strontium iron nitride (Sr8Fe3N8) (C2/m) by r2SCAN (remark: the magnetic order is undecided) -> largest atomic moment 2.53 μB, size of the spin polarisation at Fermi level 0.0 %